r2SCAN+rVV10 on rev-vdW-DF2 geometries gives an ordered monolayer of the alcohol C4H10O (R-OH → RO* + ½ H2, R = butyl) on bare Co(0001) (4.76 molecules per nm², 1 per cell) (remark: not checked against measurements) a reaction energy per molecule relative to the uncoated surface and gas-phase molecules (negative = favorable) of -1.08 eV and a work function of the bare surface of 5.11 eV.

r2SCAN+rVV10 on rev-vdW-DF2 geometries gives an ordered monolayer of the carboxylic acid C5H10O2 (R-COOH → RCOO* + H*, R = butyl, H* on a surface anion) on bare monoclinic HfO2(-111) substrate (molecules packed at 4.58 per nm², 2 to a cell) (remark: not checked against measurements) a reaction energy per molecule relative to the uncoated surface and gas-phase molecules (negative = favorable) of -2.51 eV.

BEEF-vdW on rev-vdW-DF2 geometries predicts that an ordered monolayer of the phosphonic acid C10H6F17O3P (R-PO(OH)2 → RPO3H* + ½ H2, R = 1H,1H,2H,2H-perfluorodecyl) on clean tantalum (110) surface (molecules packed at 2.61 per nm², 1 to a cell) (remark: not checked against measurements) has a reaction energy per molecule relative to the uncoated surface and gas-phase molecules (negative = favorable) of -3.40 eV and a work function of the bare surface of 5.01 eV.

rev-vdW-DF2 predicts that an ordered monolayer of the phosphonic acid C2H7O3P (R-PO(OH)2 → RPO3H* + H*, R = ethyl, H* on a surface anion) on adsorbate-free Cu2O(111) (molecules packed at 3.23 per nm², 1 to a cell) (remark: not checked against measurements; a non-stoichiometric surface may be more stable; includes a rearrangement of the surface) has a reaction energy per molecule relative to the uncoated surface and gas-phase molecules (negative = favorable) of -2.29 eV and a reaction energy per unit area relative to the uncoated surface and gas-phase molecules (negative = favorable) of -7.4 eV/nm².

rev-vdW-DF2 predicts that an ordered monolayer of the phosphonic acid C6H7O3P (R-PO(OH)2 → RPO3H* + H*, R = phenyl, H* on a surface anion) on bare monoclinic WO3(001) substrate (molecules packed at 3.69 per nm², 2 to a cell) (remark: not checked against measurements; protons moved, so the layer isn't quite the equation's product) has a reaction energy per molecule relative to the uncoated surface and gas-phase molecules (negative = favorable) of -2.20 eV and a reaction energy per unit area relative to the uncoated surface and gas-phase molecules (negative = favorable) of -8.1 eV/nm².

r2SCAN+rVV10 on rev-vdW-DF2 geometries predicts that an ordered monolayer of the sulfonic acid C18H38O3S (R-SO3H → RSO3* + H*, R = octadecyl, H* on a surface anion) on clean α-Al2O3(0001) surface (molecules packed at 5.11 per nm², 1 to a cell) (remark: not checked against measurements) has a reaction energy per molecule relative to the uncoated surface and gas-phase molecules (negative = favorable) of -3.91 eV.

optB88-vdW on rev-vdW-DF2 geometries predicts that an ordered monolayer of the phosphonic acid C6H2F5O3P (R-PO(OH)2 → RPO3H* + ½ H2, R = pentafluorophenyl) on bare Cu(111) (3.04 molecules per nm², 1 per cell) (remark: not checked against measurements) has a reaction energy per molecule relative to the uncoated surface and gas-phase molecules (negative = favorable) of -1.92 eV.

BEEF-vdW on rev-vdW-DF2 geometries predicts that an ordered monolayer of the carboxylic acid C5H10O2 (R-COOH → RCOO* + H*, R = butyl, H* on a surface anion) on bare monoclinic ZrO2(-111) substrate (molecules packed at 4.51 per nm², 2 to a cell) (remark: not checked against measurements) has a reaction energy per molecule relative to the uncoated surface and gas-phase molecules (negative = favorable) of -1.68 eV.

r2SCAN+rVV10 on rev-vdW-DF2 geometries predicts that an ordered monolayer of the amine C6H7N (R-NH2 → RNH2*, R = phenyl) on adsorbate-free TiN(100) (molecules packed at 3.74 per nm², 1 to a cell) (remark: not checked against measurements) has a reaction energy per molecule relative to the uncoated surface and gas-phase molecules (negative = favorable) of -1.23 eV and a work function of the bare surface of 2.80 eV.

r2SCAN+rVV10 on rev-vdW-DF2 geometries gives an ordered monolayer of the alkyne C20H38 (R-C≡CH → RCC* + ½ H2, R = octadecyl) on clean molybdenum (110) surface (molecules packed at 4.09 per nm², 2 to a cell) (remark: not checked against measurements) a reaction energy per molecule relative to the uncoated surface and gas-phase molecules (negative = favorable) of -5.05 eV and a work function of the bare surface of 4.77 eV.

optB88-vdW on rev-vdW-DF2 geometries gives an ordered monolayer of the alkene C14H28 (Ge-H* + R-CH=CH2 → Ge-CH2CH2R*, R = dodecyl) on (2×1) phase of H on Ge(100) with all dimers doubly occupied (one H per dimer atom) (molecules packed at 3.13 per nm², 1 to a cell) (remark: not checked against measurements) a reaction energy per molecule relative to the uncoated surface and gas-phase molecules (negative = favorable) of -2.76 eV.

optB88-vdW on rev-vdW-DF2 geometries gives an ordered monolayer of the phosphonic acid C11H25O3P (R-PO(OH)2 → RPO3H* + ½ H2, R = undecyl) on clean tungsten (110) surface (molecules packed at 3.54 per nm², 1 to a cell) (remark: not checked against measurements) a reaction energy per molecule relative to the uncoated surface and gas-phase molecules (negative = favorable) of -3.96 eV.

rev-vdW-DF2 gives an ordered monolayer of the alkyne C12H5F17 (Si-H* + R-C≡CH → Si-CH=CHR*, R = 1H,1H,2H,2H-perfluorodecyl) on Si(111), with one H on each top Si atom (3.13 molecules per nm², 2 per cell) (remark: not checked against measurements) a reaction energy per molecule relative to the uncoated surface and gas-phase molecules (negative = favorable) of -2.73 eV and a reaction energy per unit area relative to the uncoated surface and gas-phase molecules (negative = favorable) of -8.5 eV/nm².

BEEF-vdW on rev-vdW-DF2 geometries gives an ordered monolayer of the thiol C4H10S (R-SH → RS* + ½ H2, R = butyl) on clean platinum (111) surface (molecules packed at 4.28 per nm², 2 to a cell) (remark: not checked against measurements) a reaction energy per molecule relative to the uncoated surface and gas-phase molecules (negative = favorable) of -1.25 eV and a work function of the bare surface of 5.92 eV.

optB88-vdW on rev-vdW-DF2 geometries gives an ordered monolayer of the silanetriol C12H28O3Si (O-H* + R-Si(OH)3 → O-Si(OH)2R* + H2O, R = dodecyl) on β-Si3N4(0001) (6.0 OH/nm², 6.0 NH/nm²) (molecules packed at 4 per nm², 2 to a cell) (remark: not checked against measurements; the silanes aren't cross-linked) a reaction energy per molecule relative to the uncoated surface and gas-phase molecules (negative = favorable) of -1.57 eV.

r2SCAN+rVV10 on rev-vdW-DF2 geometries predicts that an ordered monolayer of the phosphonic acid C12H27O3P (R-PO(OH)2 → RPO3H* + ½ H2, R = dodecyl) on clean gold (111) surface (molecules packed at 3.92 per nm², 2 to a cell) (remark: not checked against measurements; without the herringbone reconstruction) has a reaction energy per molecule relative to the uncoated surface and gas-phase molecules (negative = favorable) of -1.47 eV and a work function of the bare surface of 5.30 eV.

rev-vdW-DF2 predicts that an ordered monolayer of the aminosilane C22H49NSi (O-H* + R-SiMe2(NMe2) → O-SiMe2R* + HNMe2, R = octadecyl) on 4H-SiC(0001), with one OH on each top Si atom (molecules packed at 2.44 per nm², 1 to a cell) (remark: not checked against measurements; on the hexagonally stacked one of this polytype's two terraces) has a reaction energy per molecule relative to the uncoated surface and gas-phase molecules (negative = favorable) of -1.40 eV and a reaction energy per unit area relative to the uncoated surface and gas-phase molecules (negative = favorable) of -3.4 eV/nm².

BEEF-vdW on rev-vdW-DF2 geometries gives an ordered monolayer of the thiol C11H22S (R-SH → RS* + H*, R = undec-10-enyl, H* on a surface anion) on bare anatase TiO2(101) slab (molecules packed at 2.58 per nm², 1 to a cell) (remark: not checked against measurements; protons moved, so the layer isn't quite the equation's product) a reaction energy per molecule relative to the uncoated surface and gas-phase molecules (negative = favorable) of -1.24 eV.

BEEF-vdW on rev-vdW-DF2 geometries predicts that an ordered monolayer of the thiol C8H18S (R-SH → RS* + ½ H2, R = octyl) on bare Ru(0001) (3.97 molecules per nm², 1 per cell) (remark: not checked against measurements) has a reaction energy per molecule relative to the uncoated surface and gas-phase molecules (negative = favorable) of -2.23 eV and a work function of the bare surface of 5.23 eV.